Computed values

* disordered RuO2 layer on Ru(0001), with 3.8 OH per nm² (a model of ruthenium's native oxide) versus amorphous SiO2 with 4.1 OH per nm², initial uptake of tricarbonyl(trimethylenemethane)ruthenium after the inhibitor butanethiol (100 Pa; a layer with a one-molecule gap in each cell wherever it stays), P_prec = 10 Pa: transition-state theory on rev-vdW-DF2//r2SCAN+rVV10 (no better than guessing on published processes) (remark: this method missed its lab check on sticking probabilities; first steps on ideal surfaces, not a film's selectivity; one patch of a glass that a learned potential made; the limits are for a further step that takes 1 s or no time; the reference surface relaxed to a lower form; the slab has a lower form; this approach missed its lab check on selectivity; uptake on oxidised Ru is rough) lower limit of log10(uptake rate on oxidized Ru / uptake rate on SiO2) at 150 °C -15.9, lower limit of log10(uptake rate on oxidized Ru / uptake rate on SiO2) at 250 °C -13.0, lower limit of log10(uptake rate on oxidized Ru / uptake rate on SiO2) at 350 °C -10.8, upper limit of log10 of the uptake rate on oxidised Ru over that on SiO2 at 150 °C -13.5, upper limit of log10 of the uptake rate on oxidised Ru over that on SiO2 at 250 °C -8.7, upper limit of log10 of the uptake rate on oxidised Ru over that on SiO2 at 350 °C -5.2